Simulation summary

With PBE, we obtain for antiperovskite Sr3PbN a net magnetization of 0.00 μB per atom. Calculations on FeRhIr4 in #65 with r2SCAN yield a spin polarization P of the electric current (P < 0 for minority spin) of 0.0 %, a lowest plasma frequency ω_p along any direction of 3.92 eV, a maximum plasma frequency over all directions of 4.73 eV, a product of bulk resistivity and electron mean free path of 10.4 10⁻¹⁶ Ω m², a ρ_0λ along the optimal transport axis of 8.7 10⁻¹⁶ Ω m² and a ρ × λ (worst-case axis) of 12.7 10⁻¹⁶ Ω m². With r2SCAN, we obtain for NaLiCrO4 in Cmcm a V/N of 12.0 Å³/atom. Calculations on ScMgAu3 in #107 with r2SCAN yield a V/N of 18.2 Å³/atom. With phonons alone in PBEsol, at 300 K, we obtain for Ta4NiGe in I422 an electron mean free path at room temperature of 3.1 nm. With r2SCAN, we obtain for VO2F in Cc a high-frequency dielectric constant of 4.52, a lowest zone-centre optical mode frequency of 89 cm^-1, a highest zone-centre vibrational frequency including the LO shift of 1056 cm^-1 and a mean infrared-active phonon frequency of 198 cm^-1. With Boltzmann equation in r2SCAN, we obtain for Ba8CaTe3O18 in #14 (temperature: 300) a mean fractional phonon linewidth ⟨Γ/ω⟩ at room temperature from r²SCAN of 3.9 % and a relative coherence contribution to the lattice thermal conductivity at room temperature (r2SCAN) of 54 %. With r2SCAN, we obtain for SrSn2 in #164 a V/N of 33.1 Å³/atom.